BiSc$_{2}$F$_{9}$ (Cmmm, No. 65), with the lattice vectors of YSc$_{2}$F$_{9}$ by DFT (PBE) → calculated band gap 4.72 eV
BaSrHf2O6 (P42/mcm) by DFT-LDA → calculated band gap 3.82 eV